Computed values

Task: estimate the r²SCAN ΔSCF on r²SCAN+rVV10 geometries result for a surface Hf atom (bonded to 6 O and H, and to C of the adsorbate; 1.5 Å below the adsorbate-free surface's top heavy atom; one of 2 alike) beside intact adsorbed AlMe3 on hydroxylated m-HfO2(-111) with terminal and bridging OH coverages of 2.3 and 2.3 nm⁻² (surface concentration Γ = 0.76 nm⁻²) (remark: its lab check passed, but had no case like this; its calibration, in a metal, may not carry over; less sure for a transition metal in a compound).
Answer: Hf 4f7/2 binding energy (referenced to the vacuum level of the adsorbate-free surface, calibrated to one measured line) 21.35 eV

Q: What does PBEsol ΔSCF on r²SCAN+rVV10 geometries give for a Hf atom (in C8H22HfN3; bonded to 3 N, and to 2 O of the surface) of the adsorbed product of the step O-Hf(NEt2)3* + NH3 → O-Hf(NH2)(NEt2)2* + HNEt2 (earlier: Hf(NEt2)4 binds at O-H and loses NEt2 as HNEt2) on α-cristobalite SiO2 (101) with silanol number α_OH = 4.9 nm⁻² (single silanols) (surface concentration Γ = 0.61 nm⁻²) (remark: its lab check passed, but had no case like this; its calibration, in a metal, may not carry over; the product may have lower forms; less sure for a transition metal in a compound)?
A: The Hf 4f7/2 binding energy (referenced to the vacuum level of the adsorbate-free surface, calibrated to one measured line) is 20.68 eV.